We ran r2SCAN meta-GGA on an ultrathin sheet of gallium chloride GaCl3 and found that its ionization energy is 8.31 eV.
We ran optB88-vdW on a Lu atom occupying an Y lattice site in Y-Ru-Al compound YRuAl11 (space group C2/m, no. 12) (site fraction 1/4) (remark: doubtful: it includes the strain energy of another functional's geometry) and found that its substitution energy is 0.48 eV.
We ran r2SCAN meta-GGA on InGaSb2 (space group C222) and found that its lattice constant a is 3.133 Å, its lattice constant b is 24.18 Å and its lattice constant c is 8.107 Å.
When the zirconium titanium molybdenum carbide Zr3TiMoC4 (space group Cm, no. 8) is calculated with r2SCAN meta-GGA, the density is 6.531 g/cm³, the mean distance to the nearest neighbour is 2.156 Å, the lattice constant a is 10.02 Å, the lattice constant b is 4.674 Å, the lattice constant c is 7.070 Å and the β of the conventional cell is 134.4 °.
When AlGaP2Te4Se4 (space group P1) is calculated with DFT-LDA (remark: doubtful: it relaxed to a cell whose proportions differ from the given one's by over 8%), the mean electron effective mass is 0.58 m_e.
When the orthorhombic LaO3V (100) surface (d_slab = 5.5 Å) is calculated with EV93 (remark: not the ground state), the work function is 2.41 eV.
When the (010) surface of Zn5SSe2Te2 (space group Cm) (6.1 Å film) is calculated with r2SCAN meta-GGA, the surface energy is 0.38 J/m2.
We ran HSE06 hybrid DFT on Ni substituting for In in a sheet of InGaTe2 (1 in 9) (remark: doubtful) and found that its electron affinity is 4.95 eV.
We ran DFT (PBEsol) on a (001)-oriented film of ordered Sc0.5Al0.5N (around 8 Å thick, {100} surface in the parent cubic setting, substitutional In on the outermost Sc sites) and found that its electron affinity is 2.47 eV.
When a neutral Sc monovacancy in Sc-Ti-Ru compound ScTi2Ru3 (space group P4/mmm, no. 123) (54-atom cell, chemical potentials of the pure elements) is calculated with optB88-vdW (remark: doubtful: it includes the strain energy of another functional's geometry), the formation energy is 3.95 eV.
We ran GAM on an As atom occupying an O lattice site (2-fold site) in ordered Rb1.5Na0.5WO4 (space group P-3m1, no. 164) (site fraction 1/16) (remark: doubtful: it includes the strain energy of another functional's geometry) and found that its substitution energy is 5.00 eV.
We ran HSE12s+SOC on a neutral Sn monovacancy in magnesium thallium tin sulfide MgTl2SnS4 (space group I-42m, no. 121) (32-atom host supercell) (remark: doubtful: the cell's symmetry or starting geometry may have kept it from a lower structure) and found that its calculated widest gap near the Fermi level is 1.149 eV and its calculated gap between filled and empty levels is 0.000 eV.
We ran r2SCAN+rVV10 on the Nb-Pt-Ni compound Nb2PtNi (space group I4/mmm, no. 139) and found that its density of states within about 0.4 eV of the Fermi level is 0.693 states/eV per atom.
When a neutral Ti vacancy in HfTi2AlN (space group Cmcm) (30-atom cell) is calculated with r2SCAN meta-GGA, the mean outward shift of the defect site's first shell of neighbours is 0.103 Å and the largest shift of a host atom is 0.105 Å.
When RhNi3Al4 (space group P4/mmm) is calculated with BLYP (remark: doubtful: it includes the strain energy of another functional's geometry), the formation energy is -0.71 eV/atom.
When the Sc-Zn-In compound ScZnIn (space group P-62m, no. 189) is calculated with HSE06 hybrid DFT, the density of states within about 0.2 eV of the Fermi level is 0.513 states/eV per atom.